First-principles data

compound & symmetry & system & method & remark & largest local spin magnetic moment μ_spin [μB] \\
\hline
Li4 Mo1 O5 & P-1, #2 & Br atom occupying an O lattice site (site 2 of 5), 1 out of 20 & DFT (r2SCAN) & doubtful: differences from other cells or methods may come from unequal k-meshes, smearings or other settings & 0.549 \\